Task: estimate the rev-vdW-DF2 result for neutral F in an interstitial position (F_i) in ordered W0.5Mo0.5O3 (Amm2) (32-atom cell).
Answer: net spin moment of the cell 1 μB and largest spin moment on one atom 0.375 μB

Task: estimate the vdW-DF2 result for ordered NaTa0.5Nb0.5O3 (P4mm) (remark: doubtful).
Answer: electron effective mass 0.44 m_e

Task: estimate the DFT-PBEsol result for an AlGa2B3N6(010) slab (Cm) (8.6 Å film) (remark: doubtful: the cells may differ in a second way, such as a distortion that only some of them made, so their differences needn't come from the stated change).
Answer: electron affinity 3.2 eV

Task: estimate the DFT-PBE result for neutral antisite Cu on the Al sublattice (CuAl) in PtCuAl4 (I422) (24-atom cell, from the pure elements).
Answer: formation energy 0.7 eV

Q: What does PET-OMAD-S+D3(BJ) (machine-learned potential) give for Cu3TaSe3S (R3m)?
A: The formation energy is -0.4 eV/atom.

Task: estimate the PBE+D3 result for a free-standing 2D crystal of 2H-SnS2 (P-3m1) (3 layers).
Answer: ionization potential 6.9 eV
Measurements on SnS2 (P-3m1) find an ionisation energy of 6.44 eV (single crystal, 300 K, slight surface contamination, possible band bending, XPS).

Q: What does HSE06@PBE give for the (110) surface of zinc-blende BP (F-43m) (11.3 Å film)?
A: The ionization potential is 6.0 eV.

Q: What does GFN1-xTB (tight binding) give for AlGa3P4 (P-43m)?
A: The volume is 22 Å³/atom.

Q: What does PBE+D3(BJ) give for an ordered Sn0.5Si0.5(100) slab (Pmma) (8.5 Å film, hydrogen-capped)?
A: The work function is 4.1 eV.

Task: estimate the PBE+D3(BJ) result for a free-standing 2D crystal of In2GaTe4 (P3m1) (2 layers) (remark: doubtful).
Answer: work function 4.0 eV

Q: What does DFT-r2SCAN give for a neutral O vacancy in ZnCdC2O6 (R-3) (40-atom cell, from the pure elements)?
A: The formation energy is 4.5 eV.

Q: What does PBE+D4 give for a neutral vacant Al site (VAl) (site 3 of 4) in InGa3Al2P2As4 (P1) (24-atom cell) (remark: doubtful)?
A: The net spin moment of the cell is 0.481 μB and the largest spin moment on one atom is 0.068 μB.

Q: What does PET-MAD-S 1.6 (machine-learned potential) give for a B4 ZnO(11-20) slab (9.9 Å film)?
A: The surface energy is 1.2 J/m2.

Q: What does PBE+D3 give for an ordered Cd0.2Zn0.8S0.2Se0.8(100) slab (Imm2) (8.2 Å film) (remark: doubtful: it includes the strain energy of another functional's geometry)?
A: The surface energy is 0.6 J/m2.

Q: What does DFT-PBEsol give for BaCuO2 (Cmcm)?
A: The formation energy is -1.8 eV/atom.

Q: What does HSE06@PBE give for a CsRbGeF6(110) slab (F-43m) (12.7 Å film)?
A: The calculated smallest direct gap is 8.096 eV.

Q: What does PBE+rVV10L give for a free-standing 2D crystal of ordered W0.75Mo0.25S0.25Te1.75 (Pm) (1 layer)?
A: The density of states within about 0.2 eV of the Fermi level is 0.266 states/eV per atom.

Q: What does DFT-PBE give for a neutral Sn-on-Bi antisite (next to 1 Sn and 3 Zn) in ZnSnBi2 (R3m) (28-atom cell)?
A: The density of states within about 0.4 eV of the Fermi level is 0.254 states/eV per atom.

Task: estimate the DFT-PBEsol result for an ordered AlP0.75As0.25(010) slab (Cm) (5.9 Å film).
Answer: surface energy 1.0 J/m2

Q: What does DFT-PBE give for the (010) surface of TiSi (Cmmm) (4.1 Å film)?
A: The density of states within about 0.2 eV of the Fermi level is 0.495 states/eV per atom.

Task: estimate the DFT (LDA) result for SiO2 (Cc).
Answer: shortest distance between two atoms 1.603 Å

Task: estimate the SevenNet-l3i5 (machine-learned potential) result for ordered Rb0.5Na0.5O3 (I222).
Answer: volume 17 Å³/atom

Q: What does MACE-MPA-0+D3(BJ) (machine-learned potential) give for a free-standing 2D crystal of ordered In0.75Ga0.25Se (Pm) (1 layer)?
A: The formation energy is -0.5 eV/atom.

Task: estimate the DFT-PBEsol result for a chalcopyrite CuGaSe2(110) slab (I-42d) (4.0 Å film).
Answer: surface energy 0.4 J/m2

Task: estimate the PET-MAD-S 1.6 (machine-learned potential) result for an InAuPdSn(11-20) slab (P3m1) (4.2 Å film).
Answer: surface energy 0.8 J/m2

Q: What does PBE0@PBE give for a free-standing 2D crystal of ordered GeAs0.5P0.5 (Cm) (1 layer)?
A: The ionization potential is 6.0 eV.

Q: What does MACE-MPA-0 (machine-learned potential) give for a neutral vacant Mg site (VMg) (4-fold site) in MgGa2O4 (R3m) (28-atom cell, from the pure elements)?
A: The formation energy is 8.6 eV.

Task: estimate the DFT (LDA) result for the (001) surface of Co3Ni2Si10 (C2/m) (8.0 Å film).
Answer: mean distance to the nearest neighbour 2.274 Å, distance between the film's outermost nuclei 7.078 Å and shortest distance between two atoms 2.255 Å

Q: What does revPBE give for substitutional B on the C site (BC) (site 1 of 5) in Hf2WTi2C5 (R3m) (20% B)?
A: The density of states within about 0.4 eV of the Fermi level is 0.313 states/eV per atom.

Task: estimate the DFT-r2SCAN result for neutral antisite Cd on the Se sublattice (CdSe) (next to 1 Cd and 3 Zn) in ordered Cd0.75Zn0.25Se0.5Te0.5 (P3m1) (32-atom cell).
Answer: mean outward shift of the defect site's first shell of neighbours 0.148 Å and largest shift of a host atom 0.183 Å

Task: estimate the DFT-r2SCAN result for an ordered Sr0.5Ca0.5TiO3(100) slab (I-42m) (10.9 Å film).
Answer: electron affinity 3.5 eV

Task: estimate the PET-OMat-S+D3(BJ) (machine-learned potential) result for Ca2Ti2MnO8 (C2/m).
Answer: bulk modulus 129 GPa